Relaxed structures from a DFT study of P on N's site at the perfect basal screw dislocation in GaN (P63mc)

They can include metastable forms and reference structures, such as a clean host or a free molecule. Learned potentials proposed many of the starting structures, and made any amorphous part.

The defect in the dipole's cell (Ga288N287P, charge -2), relaxed in r2SCAN:
576
Lattice="16.6421 -15.5336 1.5917 16.5744 15.5336 -1.592 0 0 12.7345" pbc="T T T"
N 23.268 7.445 -0.69
Ga 10.369 8.071 -0.627
N 12.211 7.446 -0.471
Ga 21.432 8.094 -0.519
N 21.436 10.046 -0.495
Ga 12.215 10.668 -0.482
N 21.418 4.899 -0.414
Ga 12.221 5.496 -0.415
N 17.738 7.461 -0.408
Ga 15.898 8.093 -0.397
N 15.902 10.042 -0.397
Ga 17.74 10.683 -0.394
Ga 21.372 2.96 -0.269
N 15.904 4.866 -0.315
Ga 17.739 5.511 -0.327
N 17.739 12.632 -0.318
Ga 15.901 13.267 -0.29
N 12.206 2.262 -0.184
N 17.723 2.277 -0.141
Ga 15.891 2.916 -0.148
Ga 23.113 0.442 -0.008
N 15.922 -0.317 0.133
N 21.369 -0.325 0.133
Ga 17.75 0.329 0.106
Ga 12.237 0.317 0.179
N 3.863 2.274 0.21
Ga 29.753 2.92 0.198
N 17.765 -2.902 0.319
Ga 15.926 -2.266 0.295
N 12.245 -2.918 0.387
Ga 21.453 -2.281 0.396
N 10.429 -0.325 0.376
N 26.003 2.26 0.354
Ga 10.411 -2.268 0.531
Ga 23.29 -4.902 0.628
N 23.266 -2.968 0.586
Ga 7.612 2.898 0.561
N 7.614 4.851 0.613
Ga 26.046 5.494 0.625
N 10.405 -5.497 0.652
N 27.022 -5.513 0.937
Ga 6.701 -4.847 0.937
Ga 24.201 8.087 0.881
N 6.691 -2.894 0.963
Ga 24.204 2.885 1.03
N 24.217 4.848 0.975
Ga 9.445 5.484 0.968
N 9.434 7.439 0.955
Ga 27.032 -2.255 1.093
N 20.499 7.471 1.089
Ga 13.136 8.084 1.128
N 13.141 10.033 1.117
Ga 20.506 10.681 1.114
N 28.866 -2.921 1.215
Ga 4.856 -2.27 1.176
N 9.395 2.246 1.245
N 13.149 4.858 1.2
Ga 20.496 5.526 1.185
N 14.977 7.453 1.195
Ga 18.66 8.1 1.177
N 18.664 10.049 1.189
Ga 14.977 10.676 1.197
N 27.142 -0.313 1.253
Ga 6.648 0.35 1.315
N 18.662 4.874 1.27
Ga 14.982 5.503 1.264
N 14.982 12.625 1.287
Ga 18.662 13.268 1.282
N 4.84 -0.321 1.394
Ga 28.922 0.327 1.421
N 20.478 2.283 1.377
Ga 13.134 2.911 1.398
Ga 18.648 2.922 1.428
N 32.548 -0.317 1.466
Ga 1.159 0.329 1.487
N 14.968 2.271 1.458
N 15.012 -13.259 1.73
N 18.686 -0.311 1.722
Ga 14.995 0.323 1.707
Ga 20.52 0.343 1.731
Ga 18.683 -12.614 1.755
N 13.173 -0.323 1.785
P 24.337 -0.271 1.848
N 28.833 2.274 1.786
Ga 4.798 2.922 1.842
N 18.697 -10.664 1.913
Ga 15.019 -10.027 1.922
N 15.007 -2.908 1.903
Ga 18.693 -2.262 1.901
Ga 27.003 2.933 1.935
N 13.185 -10.667 1.987
Ga 20.534 -10.03 2
N 15.01 -8.077 1.992
Ga 18.694 -7.439 2.007
N 18.695 -5.488 1.996
Ga 15.008 -4.857 1.991
N 20.532 -2.9 2.002
Ga 13.168 -2.271 1.952
Ga 9.444 0.318 1.958
N 6.591 2.24 2.026
N 20.529 -8.083 2.095
Ga 13.17 -7.444 2.059
N 13.172 -5.496 2.073
Ga 20.537 -4.857 2.066
N 9.464 -8.087 2.232
N 9.463 -2.907 2.164
Ga 24.249 -2.482 2.232
N 27.003 4.87 2.174
Ga 6.665 5.482 2.195
Ga 24.236 -7.461 2.301
N 24.243 -5.502 2.267
Ga 9.472 -4.855 2.256
N 7.634 -5.492 2.506
Ga 26.106 -4.905 2.53
Ga 7.641 -2.256 2.544
N 23.269 7.446 2.494
N 26.111 -2.97 2.634
N 10.39 4.849 2.6
Ga 23.275 5.489 2.579
Ga 10.37 8.066 2.568
N 12.213 7.444 2.714
Ga 21.434 8.094 2.667
N 21.436 10.046 2.689
Ga 12.215 10.664 2.706
N 3.923 -2.902 2.768
Ga 29.786 -2.271 2.835
N 7.688 -0.314 2.755
N 23.195 2.294 2.788
Ga 10.377 2.904 2.834
N 21.424 4.894 2.773
Ga 12.221 5.495 2.769
N 17.738 7.461 2.776
Ga 15.898 8.092 2.787
N 15.901 10.042 2.787
Ga 17.74 10.682 2.79
Ga 26.247 0.413 2.931
Ga 21.398 2.945 2.939
N 15.904 4.866 2.869
Ga 17.739 5.511 2.857
N 17.738 12.632 2.867
Ga 15.901 13.267 2.896
N 29.812 -0.321 3.019
Ga 3.907 0.339 3.034
N 12.205 2.262 2.999
N 17.722 2.277 3.041
Ga 15.89 2.917 3.034
N 2.083 -0.316 3.054
Ga 31.631 0.325 3.081
N 17.763 -13.259 3.326
Ga 15.933 -12.615 3.336
N 15.924 -0.317 3.314
Ga 17.752 0.33 3.286
N 21.409 -0.314 3.406
Ga 12.237 0.317 3.361
N 3.862 2.273 3.394
Ga 29.757 2.92 3.389
N 15.94 -10.666 3.501
Ga 17.776 -10.025 3.511
N 17.767 -2.902 3.499
Ga 15.928 -2.266 3.477
N 21.463 -10.66 3.594
Ga 12.26 -10.025 3.603
N 17.771 -8.075 3.593
Ga 15.932 -7.44 3.584
N 15.933 -5.491 3.584
Ga 17.771 -4.853 3.578
N 12.245 -2.917 3.57
Ga 21.464 -2.269 3.597
N 10.429 -0.325 3.558
Ga 23.195 0.403 3.619
N 26.063 2.307 3.567
N 12.244 -8.077 3.659
Ga 21.46 -7.456 3.7
N 21.458 -5.506 3.676
Ga 12.243 -4.863 3.67
Ga 10.411 -2.268 3.714
Ga 7.611 2.898 3.745
Ga 10.401 -7.447 3.809
N 10.405 -5.497 3.834
N 23.284 -2.948 3.837
N 7.614 4.85 3.798
Ga 26.065 5.5 3.814
N 23.301 -8.095 3.874
Ga 23.3 -4.895 3.855
N 27.023 -5.521 4.144
Ga 6.702 -4.847 4.12
N 6.691 -2.894 4.147
N 9.433 7.433 4.144
Ga 24.204 8.087 4.064
Ga 24.25 2.933 4.218
N 24.235 4.877 4.166
Ga 9.444 5.481 4.154
Ga 27.028 -2.28 4.266
N 20.499 7.467 4.274
Ga 13.136 8.085 4.313
N 13.141 10.034 4.304
Ga 20.506 10.681 4.297
N 28.863 -2.921 4.402
Ga 4.856 -2.27 4.36
N 9.394 2.247 4.429
N 13.148 4.859 4.385
Ga 14.981 5.504 4.448
Ga 20.499 5.52 4.368
N 14.977 7.454 4.379
Ga 18.661 8.098 4.361
N 18.664 10.048 4.372
Ga 14.978 10.675 4.382
N 27.09 -0.331 4.486
Ga 6.647 0.35 4.498
N 18.661 4.878 4.455
N 14.98 12.624 4.472
Ga 18.662 13.268 4.467
N 4.839 -0.321 4.578
Ga 28.895 0.322 4.639
N 14.967 2.271 4.64
N 20.457 2.281 4.566
Ga 13.133 2.911 4.581
Ga 18.638 2.928 4.613
N 32.549 -0.318 4.657
Ga 1.159 0.329 4.673
N 15.015 -13.259 4.916
Ga 18.684 -12.613 4.939
N 18.659 -0.317 4.913
Ga 14.994 0.323 4.888
Ga 20.472 0.344 4.937
N 13.172 -0.323 4.967
N 28.84 2.268 4.979
Ga 4.797 2.922 5.025
N 18.698 -10.662 5.097
Ga 15.02 -10.027 5.107
N 15.006 -2.908 5.084
Ga 13.168 -2.271 5.135
Ga 18.686 -2.267 5.085
Ga 9.443 0.318 5.141
N 13.185 -10.666 5.173
Ga 20.535 -10.026 5.184
N 15.011 -8.078 5.176
Ga 13.171 -7.442 5.244
Ga 18.694 -7.44 5.191
N 18.694 -5.49 5.179
Ga 15.008 -4.857 5.174
N 20.523 -2.905 5.186
N 24.294 -0.321 5.243
N 6.591 2.24 5.21
Ga 27.019 2.93 5.157
N 20.531 -8.078 5.28
N 13.172 -5.495 5.256
Ga 20.534 -4.857 5.251
N 9.463 -2.907 5.347
N 9.47 -8.082 5.417
Ga 9.473 -4.856 5.44
Ga 24.248 -2.267 5.419
N 27.009 4.869 5.372
Ga 6.664 5.482 5.38
Ga 24.239 -7.464 5.491
N 24.247 -5.512 5.462
N 7.635 -5.492 5.69
Ga 26.082 -4.866 5.713
Ga 7.641 -2.256 5.727
N 23.268 7.452 5.679
Ga 10.366 8.08 5.748
N 26.072 -2.913 5.812
N 10.39 4.849 5.785
Ga 23.274 5.5 5.763
Ga 21.432 8.097 5.85
N 7.688 -0.314 5.938
N 23.198 2.234 5.923
N 12.208 7.45 5.897
N 21.436 10.047 5.873
Ga 12.21 10.668 5.889
N 3.923 -2.901 5.952
Ga 29.784 -2.274 6.023
Ga 10.376 2.904 6.019
N 21.431 4.88 5.954
Ga 12.219 5.499 5.952
Ga 17.737 5.512 6.04
N 17.737 7.461 5.96
Ga 15.897 8.093 5.971
N 15.901 10.043 5.972
Ga 17.74 10.682 5.974
Ga 26.055 0.324 6.056
Ga 21.404 2.928 6.111
N 15.902 4.868 6.053
N 17.737 12.631 6.05
Ga 15.899 13.266 6.08
N 2.083 -0.316 6.239
N 29.807 -0.327 6.21
Ga 3.907 0.338 6.218
N 12.204 2.262 6.183
N 17.714 2.277 6.225
Ga 15.885 2.918 6.218
Ga 31.626 0.323 6.269
N 17.764 -13.259 6.511
Ga 15.934 -12.616 6.523
N 15.912 -0.318 6.5
Ga 12.235 0.317 6.544
Ga 17.735 0.331 6.474
N 21.434 -0.322 6.561
N 3.862 2.273 6.578
Ga 29.76 2.916 6.579
N 15.941 -10.667 6.686
Ga 17.776 -10.025 6.695
N 17.761 -2.905 6.683
Ga 15.923 -2.267 6.662
N 10.428 -0.325 6.741
Ga 23.247 0.343 6.672
N 26.009 2.255 6.724
N 21.463 -10.66 6.777
Ga 12.264 -10.024 6.792
N 12.245 -8.076 6.844
N 17.771 -8.076 6.776
Ga 15.932 -7.441 6.768
N 15.931 -5.492 6.768
Ga 17.769 -4.855 6.762
N 12.245 -2.918 6.753
Ga 21.456 -2.275 6.778
Ga 21.465 -7.448 6.884
N 21.466 -5.495 6.859
Ga 12.243 -4.863 6.854
Ga 10.411 -2.268 6.897
Ga 7.612 2.898 6.929
Ga 10.402 -7.446 6.996
N 10.405 -5.496 7.019
Ga 23.306 -4.857 7.024
N 23.291 -2.904 6.994
N 7.615 4.849 6.98
Ga 26.055 5.498 6.999
N 23.3 -8.097 7.059
Ga 24.203 8.091 7.248
N 27.014 -5.501 7.319
Ga 6.702 -4.847 7.303
N 6.692 -2.894 7.33
N 24.222 4.858 7.341
Ga 9.444 5.487 7.336
N 9.432 7.441 7.325
Ga 27.021 -2.267 7.45
Ga 24.218 2.907 7.383
Ga 4.857 -2.27 7.543
Ga 20.499 5.515 7.546
N 20.499 7.464 7.455
Ga 13.134 8.088 7.497
Ga 18.661 8.098 7.544
N 13.138 10.036 7.486
Ga 20.506 10.682 7.481
N 28.855 -2.919 7.585
N 27.043 -0.324 7.629
N 9.395 2.246 7.613
N 13.146 4.861 7.567
N 18.661 4.876 7.636
Ga 14.978 5.505 7.631
N 14.975 7.455 7.562
N 18.665 10.047 7.556
Ga 14.975 10.677 7.565
Ga 18.663 13.269 7.649
Ga 6.649 0.35 7.681
N 20.459 2.276 7.74
N 14.975 12.626 7.655
N 4.841 -0.321 7.761
N 32.547 -0.319 7.841
Ga 28.854 0.319 7.807
N 14.962 2.272 7.824
Ga 13.13 2.913 7.765
Ga 18.638 2.925 7.792
Ga 1.157 0.329 7.857
N 15.016 -13.262 8.103
Ga 18.684 -12.613 8.124
N 18.665 -0.317 8.085
Ga 14.985 0.324 8.072
Ga 20.487 0.339 8.093
N 13.166 -0.324 8.151
N 28.818 2.266 8.155
Ga 4.798 2.922 8.208
N 18.698 -10.662 8.281
Ga 15.021 -10.028 8.292
N 15.003 -2.91 8.268
Ga 13.165 -2.271 8.319
Ga 18.683 -2.268 8.266
N 24.298 -0.32 8.347
Ga 9.444 0.318 8.326
Ga 26.987 2.907 8.321
N 13.188 -10.67 8.36
Ga 20.536 -10.025 8.367
N 15.01 -8.079 8.36
Ga 13.17 -7.444 8.43
Ga 18.694 -7.441 8.374
N 13.17 -5.497 8.441
N 18.693 -5.492 8.362
Ga 15.006 -4.858 8.358
Ga 20.534 -4.859 8.433
N 20.518 -2.908 8.366
N 6.592 2.24 8.393
N 20.532 -8.076 8.46
N 9.464 -2.906 8.531
N 26.998 4.853 8.548
N 9.465 -8.085 8.602
N 24.243 -5.499 8.635
Ga 9.473 -4.854 8.624
Ga 24.243 -2.262 8.594
Ga 6.664 5.481 8.56
Ga 24.236 -7.454 8.67
N 7.635 -5.49 8.874
Ga 26.078 -4.857 8.896
Ga 7.641 -2.256 8.911
Ga 23.27 5.497 8.941
N 23.267 7.449 8.86
Ga 10.365 8.084 8.93
N 26.067 -2.906 8.996
N 10.39 4.848 8.966
Ga 21.431 8.096 9.031
N 3.924 -2.901 9.135
N 7.688 -0.315 9.122
N 23.192 2.245 9.09
N 21.427 4.881 9.137
Ga 12.218 5.5 9.136
N 12.207 7.451 9.081
N 17.737 7.461 9.142
N 21.436 10.047 9.055
Ga 12.209 10.67 9.073
Ga 29.778 -2.27 9.205
Ga 26.044 0.316 9.231
Ga 10.376 2.904 9.202
N 15.902 4.868 9.235
Ga 17.736 5.512 9.222
Ga 15.897 8.094 9.153
N 15.902 10.043 9.153
Ga 17.741 10.682 9.156
N 17.739 12.631 9.232
Ga 21.396 2.93 9.287
Ga 15.901 13.267 9.26
N 2.086 -0.316 9.42
N 29.788 -0.322 9.38
Ga 3.91 0.339 9.401
Ga 31.613 0.323 9.447
N 12.205 2.262 9.368
N 17.713 2.277 9.404
Ga 15.883 2.918 9.4
Ga 17.73 0.329 9.646
N 17.763 -13.259 9.695
Ga 15.934 -12.618 9.708
N 15.908 -0.319 9.678
N 21.42 -0.321 9.722
Ga 12.236 0.317 9.73
Ga 15.921 -2.268 9.844
Ga 23.234 0.346 9.756
N 3.864 2.273 9.761
Ga 29.746 2.913 9.757
N 15.941 -10.668 9.871
Ga 17.776 -10.026 9.879
Ga 17.767 -4.856 9.943
N 12.245 -2.918 9.938
N 17.758 -2.907 9.864
N 10.428 -0.325 9.927
N 25.999 2.25 9.904
N 21.463 -10.661 9.959
Ga 12.255 -10.032 9.973
N 12.241 -8.082 10.028
N 17.77 -8.077 9.959
Ga 15.931 -7.442 9.952
N 15.93 -5.493 9.951
N 21.465 -5.498 10.041
Ga 12.243 -4.863 10.038
Ga 21.451 -2.276 9.956
Ga 21.464 -7.45 10.066
Ga 10.411 -2.268 10.082
Ga 7.611 2.898 10.112
N 23.3 -8.099 10.237
Ga 10.4 -7.447 10.179
N 10.405 -5.497 10.203
Ga 23.304 -4.856 10.201
N 23.285 -2.904 10.167
N 7.614 4.849 10.164
Ga 26.053 5.496 10.177
Ga 24.202 8.087 10.432
N 27.012 -5.496 10.502
Ga 6.702 -4.846 10.488
N 6.691 -2.894 10.514
Ga 24.214 2.92 10.548
N 24.22 4.865 10.519
Ga 9.445 5.482 10.518
N 9.433 7.434 10.504
Ga 27.017 -2.264 10.637
N 20.498 7.468 10.637
Ga 4.857 -2.27 10.727
Ga 20.495 5.523 10.726
N 14.977 7.454 10.745
Ga 13.136 8.087 10.679
Ga 18.66 8.099 10.727
N 13.142 10.035 10.666
N 18.664 10.048 10.739
Ga 14.979 10.676 10.747
Ga 20.506 10.681 10.664
N 28.853 -2.916 10.77
N 27.037 -0.321 10.814
N 9.395 2.247 10.796
N 13.148 4.859 10.75
N 18.658 4.877 10.818
Ga 14.981 5.504 10.815
N 14.983 12.624 10.836
Ga 18.662 13.269 10.832
N 4.841 -0.321 10.945
Ga 6.649 0.35 10.866
N 20.452 2.28 10.918
Ga 13.133 2.912 10.949
N 32.553 -0.318 11.011
Ga 1.161 0.329 11.035
Ga 28.851 0.318 10.989
N 14.967 2.272 11.01
Ga 18.631 2.928 10.972
Ga 20.45 0.339 11.246
N 15.006 -13.262 11.284
Ga 18.685 -12.613 11.307
N 13.172 -0.323 11.336
N 18.643 -0.321 11.257
Ga 14.993 0.323 11.259
N 28.814 2.266 11.339
Ga 18.68 -2.27 11.447
N 24.271 -0.305 11.428
Ga 4.798 2.922 11.392
N 13.183 -10.672 11.541
N 18.698 -10.663 11.465
Ga 15.017 -10.029 11.475
Ga 20.535 -10.028 11.549
N 15.009 -8.079 11.544
N 18.689 -5.492 11.545
Ga 15.007 -4.858 11.542
N 15.006 -2.909 11.454
N 20.514 -2.912 11.544
Ga 13.167 -2.271 11.503
Ga 9.444 0.318 11.51
Ga 26.982 2.908 11.498
N 20.53 -8.081 11.641
Ga 13.168 -7.446 11.612
Ga 18.693 -7.442 11.557
N 13.171 -5.498 11.624
Ga 20.53 -4.863 11.613
N 6.592 2.24 11.577
N 9.463 -2.907 11.715
N 26.996 4.855 11.729
Ga 6.665 5.482 11.745
N 9.465 -8.086 11.784
Ga 24.239 -7.466 11.847
N 24.247 -5.515 11.806
Ga 9.472 -4.856 11.808
Ga 24.229 -2.249 11.771
N 7.634 -5.493 12.057
Ga 26.075 -4.852 12.08
Ga 7.641 -2.256 12.095
Ga 23.271 5.489 12.129
N 26.059 -2.895 12.187
N 23.18 2.32 12.243
N 10.391 4.848 12.15
N 3.924 -2.902 12.319
N 7.688 -0.314 12.306
Ga 29.787 -2.27 12.385
Ga 26.048 0.323 12.429
Ga 10.377 2.904 12.385
N 29.824 -0.322 12.541
N 2.083 -0.316 12.603
Ga 3.908 0.339 12.585
Ga 31.636 0.326 12.619
N 17.762 -13.259 12.876
Ga 15.933 -12.616 12.886
N 15.941 -10.666 13.052
N 21.463 -10.66 13.144
Ga 17.776 -10.025 13.062
N 17.771 -8.076 13.144
Ga 15.932 -7.441 13.135
N 15.932 -5.491 13.135
Ga 17.771 -4.853 13.13
Ga 12.252 -10.031 13.155
N 12.241 -8.081 13.211
Ga 21.457 -7.461 13.25
N 21.449 -5.514 13.223
Ga 12.243 -4.864 13.221
N 23.3 -8.096 13.421
Ga 10.399 -7.448 13.362
